Simulation summary

Ti$_5$Se$_4$ (I4/m), point defect Ta$_{Ti}$ (12-fold site), 1 in 15
functional: SevenNet-0 (machine-learned potential)
substitution energy E$_{sub}$: 0.7 eV

Cs$_2$LuAgCl$_6$ (Fm$\bar{3}$m), neutral point defect V$_{Lu}$, 40-atom cell, from the pure elements
functional: MACE-MPA-0 (machine-learned potential)
E$_{form}$: 9.1 eV

In$_3$GaPSb$_3$ (P1), neutral point defect In$_{i}$, 32-atom cell, from the pure elements
functional: r²SCAN+D3(BJ)
remark: doubtful
E$_{form}$: 2.1 eV

ZrSiSe$_4$ (I4$_1$/a)
functional: DFT (PBEsol)
near-Fermi-level density of states (DOS, window half-width ≈ 0.4 eV): 0.198 states/eV per atom

La$_8$Al$_2$Sb$_2$Se$_3$S (C2/m)
functional: MACE-MPA-0 (machine-learned potential)
formation enthalpy: -1.3 eV atom⁻¹

TaNbMo$_2$C$_2$ (P3m1), point defect Zr$_{Ta}$, 1 in 4
functional: HSE06 hybrid DFT
substitution energy E$_{sub}$: 0.0 eV

Sc6IrSb2 (P-62m)
functional: r2SCAN meta-GGA
near-Fermi-level density of states (DOS, window half-width ≈ 0.2 eV): 1.119 states/eV per atom

SnGeTe$_2$ (Fdd2), (100) face, 19.4 Å film
functional: HSE06 hybrid DFT
ionization potential: 4.7 eV